Calculated properties

HISS+SOC gives a thin film exposing the (110) face of SrLaAgIn (approx. thickness 8 Å, Ga instead of the outermost In) a calculated E$_{g}$ of 0.00 eV.
HSE12s predicts that tetragonal Cs$_{3}$TaO$_{4}$ in I$\bar{4}$2m, tetragonal has a calculated E$_{g}$ of 4.66 eV.
HSE12s gives trigonal Ta$_{2}$VO$_{6}$(11$\bar{2}$0) surface in P$\bar{3}$1m, trigonal (slab thickness = 10.3 Å) a calculated E$_{g}$ of 1.83 eV.
HISS predicts that orthorhombic ScIn$_{3}$GaN$_{5}$(100) surface in Imm2, orthorhombic (slab thickness = 6.9 Å) (remark: doubtful: the cells may differ in a second way, such as a distortion that only some of them made, so their differences needn't come from the stated change) has a calculated E$_{g}$ of 1.81 eV.